DFT results

[r²SCAN] CoGa2 (P4/mmm): ΔE for the lowest-energy site swap of two unlike atoms = 2.33 eV
[r²SCAN] AsNaSr (#189): ΔE for the lowest-energy site swap of two unlike atoms = 0.85 eV
[r²SCAN] Ca2Pd2Al (C2/c): ΔE for the lowest-energy site swap of two unlike atoms = 1.34 eV
[r2SCAN+rVV10] Cu2MnTe2 (#216): ΔE for the lowest-energy site swap of two unlike atoms = 0.31 eV